{"compound": "magnetoplumbite-type CaFe12O19", "method": "r2SCAN linear response, Monte Carlo", "Curie temperature by linear response [K]": 756, "measured": "Curie temperature 718 K (magnetoplumbite, stabilized with some La2O3)"}
{"compound": "La4Mn3NiO12", "space_group": "P-1", "system": "transition: Curie", "method": "r2SCAN+U linear response, Monte Carlo", "Curie temperature by linear response [K]": 388}
{"compound": "CoNi3", "space_group": "Pmma", "system": "transition: Curie", "method": "r2SCAN linear response, Monte Carlo", "Curie temperature by linear response [K]": 1382, "measured": "CoNi3 (Fm-3m): Curie temperature 920 K"}
{"compound": "CoMg", "space_group": "Fd-3m", "system": "transition: Curie", "method": "r2SCAN linear response, Monte Carlo", "Curie temperature by linear response [K]": 763}